At the r2SCAN level, Ta4BeB3 [Amm2] shows a formation energy of -0.78 eV per atom.
At the r2SCAN+rVV10 level, interstitial C in MgZn4Te5 [P3m1] shows a change in cell volume induced by one extra carbon atom of 3.5 Å³ and a M_tot(host cell + one C atom) − M_tot(host cell) of 0.00 Bohr magnetons.